Ca2AlSi (No. 38), (010) face, 15.5 Å thin film; HISS; calculated band gap: 0.00 eV
BaHfV2O8 (No. 164), N at the O position (3-fold site), 12.5% N-doped; WC; net spin moment of the cell: 1 μB; largest spin moment on one atom: 0.473 μB
Y6CuBi2 (P31m), In substituting for Bi, 1 in 6; r²SCAN; lattice constant a: 8.394 Å; lattice constant c: 4.192 Å; mean distance from the doped site to its 9 nearest neighbours: 3.255 Å; change in volume per atom: -0.185 %
KLiS (No. 194), (11-20) face, 10.4 Å thin film; BEEF-vdW; electron affinity: 2.38 eV